Calculated properties

We ran DFT-HSE06 on Re_{Si} in Si (charge 0, spin 1/2, about D2d symmetry, nucleus: Si with 3 Si at 2.36 to 2.37 Å and 1 Re at 2.37 Å, 2.37 Å from the atom with the most spin, mean of 4 alike) (remark: a mean over unlike nuclei or directions; the isotropic part lacks core polarization) and found that its smallest-magnitude principal value of the ²⁹Si hyperfine tensor is 34.9 MHz, its median-magnitude eigenvalue of A(²⁹Si) is 35.6 MHz and its ²⁹Si HF tensor principal value A_ii (largest in magnitude) is 39.1 MHz.